Calculated properties

We ran DFT-r2SCAN on O49Sr19V12 in P3 (NSP calculation) and found that its density is 3.86 g/cc and its cohesion energy is 5.94 eV per atom. We ran DFT-r2SCAN on P2VW in P-3m1 and found that its density is 8.92 g/cc, its E_compound − E_competing phases is 40 meV atom⁻¹, its cohesion energy is 5.52 eV per atom and its DOS(EF) is 0.47 per eV per atom. When CoF3 (phase not stated) is measured, the density is 3.88 g/cm³ (hexagonal crystals). We ran r2SCAN+U on CoF3 in C2/c and found that its density is 4.01 g/cc. In experiments on AgSe2Y (orthorhombic, AgErSe2 type, P212121), the density is 5.79 g/cm³ (X-ray density). We ran r2SCAN+rVV10 on AgSe2Y in R-3m and found that its density is 6.20 g/cc and its cohesion energy is 4.62 eV per atom. We ran DFT-PBEsol on CaLa3Sb2 in I4mm and found that its density is 6.25 g/cc and its DOS(EF) is 1.08 per eV per atom. We ran DFT-r2SCAN on C2TiW in R-3m and found that its density is 10.42 g/cc, its cohesion energy is 7.47 eV per atom and its DOS(EF) is 0.285 per eV per atom. When CuF4Na in P4/mbm is calculated with DFT-r2SCAN, the density is 3.69 g/cc and the cohesion energy is 3.53 eV per atom. We ran rev-vdW-DF2 on F4H3NO2 in Cm and found that its density is 1.55 g/cc and its E_compound − E_competing phases is 20 meV atom⁻¹. Experimentally, BF4K (orthorhombic, Pnma) has a density of 2.498 g/cm³. We ran r2SCAN+rVV10 on BF4K in Cmcm and found that its density is 2.31 g/cc, its E_compound − E_competing phases is 33 meV atom⁻¹ and its cohesion energy is 5.05 eV per atom. When AuLi6Zn in Fm-3m is calculated with DFT-r2SCAN, the density is 3.96 g/cc, the E_compound − E_competing phases is 52 meV atom⁻¹, the cohesion energy is 2.00 eV per atom and the DOS(EF) is 0.34 per eV per atom. We ran r2SCAN+rVV10 on Sc3NiC4 in Immm and found that its density is 4.55 g/cc, its E_compound − E_competing phases is -17 meV atom⁻¹, its cohesion energy is 6.62 eV per atom and its DOS(EF) is 0.21 per eV per atom. We ran DFT-r2SCAN on AgAuH2Pd2 in Cmmm and found that its density is 12.37 g/cc, its E_compound − E_competing phases is 54 meV atom⁻¹, its cohesion energy is 3.24 eV per atom and its DOS(EF) is 0.17 per eV per atom. We ran DFT-r2SCAN on SrLaPt2Sb2 in P-3m1 and found that its density is 8.99 g/cc, its E_compound − E_competing phases is -9 meV atom⁻¹, its cohesion energy is 4.92 eV per atom and its DOS(EF) is 0.23 per eV per atom. We ran DFT-r2SCAN on Si6TcTi2 in I4/mmm and found that its density is 4.95 g/cc, its E_compound − E_competing phases is 131 meV atom⁻¹, its cohesion energy is 5.26 eV per atom and its DOS(EF) is 0.46 per eV per atom. When NiSc in Pm-3m is calculated with DFT-r2SCAN, the density is 5.53 g/cc, the E_compound − E_competing phases is -48 meV atom⁻¹, the cohesion energy is 4.81 eV per atom and the DOS(EF) is 0.65 per eV per atom. We ran r2SCAN+rVV10 on Al2GeN4Zn in I-4 and found that its density is 4.78 g/cc, its E_compound − E_competing phases is 24 meV atom⁻¹ and its cohesion energy is 5.07 eV per atom. We ran r2SCAN+rVV10 on Ga2GeI2 in I-4m2 and found that its density is 4.92 g/cc and its cohesion energy is 2.93 eV per atom. When HfSbTi2 in I-4 (NSP calculation) is calculated with DFT-r2SCAN, the density is 8.29 g/cc, the cohesion energy is 5.00 eV per atom and the DOS(EF) is 0.672 per eV per atom. When HgPbSb2Te4 in R-3m is calculated with r2SCAN+rVV10, the density is 7.54 g/cc, the cohesion energy is 2.60 eV per atom and the DOS(EF) is 0.012 per eV per atom. When InIr3PbS2 in R-3m is calculated with DFT-PBE, the density is 11.93 g/cc, the E_compound − E_competing phases is 102 meV atom⁻¹ and the cohesion energy is 4.98 eV per atom. We ran DFT-r2SCAN on NiO2Sr in Cmcm and found that its density is 5.36 g/cc and its cohesion energy is 5.08 eV per atom. We ran DFT-r2SCAN on Ra3Au in R-3c and found that its density is 6.17 g/cc, its E_compound − E_competing phases is -7 meV atom⁻¹, its cohesion energy is 2.36 eV per atom and its DOS(EF) is 0.56 per eV per atom. We ran DFT-PBEsol on IrAl2Ge3 in I4cm and found that its density is 7.56 g/cc and its DOS(EF) is 0.43 per eV per atom. We ran DFT-r2SCAN on As3CdO6Rb in P3 and found that its density is 4.42 g/cc, its E_compound − E_competing phases is 73 meV atom⁻¹ and its cohesion energy is 3.86 eV per atom.